Calculated properties

Li2SrSiO4 (space group P3121) was studied in mBJ, where its average electron effective mass equals 0.70 m₀.
Within HSE06@PBE, rhombohedral MoSTe (space group R3m) is found to have a theoretical direct band gap of 1.883 eV.